Simulation summary

Formula; Symmetry; System; Theory; Result
hexagonal Sc₂SbN; P6₃/mmc; -; DFT (r2SCAN); net magnetization 0.00 μB/atom
ZrIr2CdBi2; I-42d; -; r2SCAN+rVV10; calculated band gap Eg 0.00 eV
orthorhombic YNiAlSi; Cmcm; -; DFT (r2SCAN); net magnetization 0.00 μB/atom
orthorhombic PdScTe; Pnma; -; DFT (r2SCAN); average volume per atom 20.2 Å3/atom
Co2AlSi2; P-4c2; -; Meep, on r2SCAN; "image contrast of the mask's dense lines 91.4 %; mask's best-focus shift between two pitches 9.3 nm"
rhombohedral Mg₅SiSb₂; R3̄m; -; r2SCAN+rVV10; enthalpy of formation -0.38 eV per atom
Sc2TiB4O; R-3m; -; DFT (r2SCAN); net magnetization 0.00 μB/atom
monoclinic LiGaTi₂O₆; C2/m; -; DFT (r2SCAN); ε∞ (r2SCAN) 4.43
tetragonal PaMnC₂; P4/nmm; -; DFT-PBEsol; "modulus of rigidity 125.3 GPa; Young modulus 322 GPa"
orthorhombic Ca₃Co₂O₇; Cmc2₁; -; DFT (r2SCAN); "site magnetic moment (max.) 0.87 Bohr magnetons; magnetic polarization J 0.00 T; energy of the lowest non-ferromagnetic order relative to the ferromagnetic state -6 meV per magnetic atom"
orthorhombic KCoMn₂O₆; Cmcm; -; r2SCAN+U; "MFP above which phonons contribute half of κL at room temperature from the Boltzmann transport equation with r²SCAN+U 28.6 nm; four-phonon scattering fraction for heat-carrying modes at room temperature from the Boltzmann transport equation with r2SCAN+U 9.0 %"
rhombohedral Cu₂InMoO₄; R3̄m; temperature: 300; Boltzmann equation in r2SCAN+U; "mean relative phonon linewidth at room temperature (BTE, r2SCAN+U) 0.87 %; off-diagonal share of the phonon thermal conductivity at room temperature in an r2SCAN+U BTE calculation 0.62 %"
tetragonal Be₅SiAs₂Se₄; P4̄m2; -; r2SCAN+rVV10; net magnetization 0.00 μB/atom
monoclinic Tl₃Pt₂Ir₃Te₁₀; C2/m; -; DFT (r2SCAN); average volume per atom 30.3 Å3/atom
orthorhombic CaIn₂S₄; Cccm; (001) face; DFT (r2SCAN); surface energy γ 0.37 J/m²
Ra3Ti2SnO9; P-3m1; -; G0W0 with spin-orbit coupling; calculated band gap Eg 4.01 eV